Within r²SCAN on HSE06 geometries, interstitial Hf in silicon (charge +2, spin 1, about C3v symmetry, nucleus: Hf with 10 Si at 2.52 to 2.85 Å, part of the defect and with the most spin) (remark: the ground state is unsure) is found to have a net spin on the atom (in its Voronoi cell) of 0.541 electrons.